Computed values

CO2 adsorbed on Si(100)-(2×1) with one OH and one H per dimer, all OH on the same side of the row, coverage 0.85 per nm², reacted: 1 of its O on 1 Si, its C on 1 Si, inserted into a surface bond, and in the surface 1 Si-Si bond opened by r²SCAN+rVV10 (remark: not checked against measurements; other products may be lower) -> reactive chemisorption energy, gas-phase reference (negative = exothermic) -0.69 eV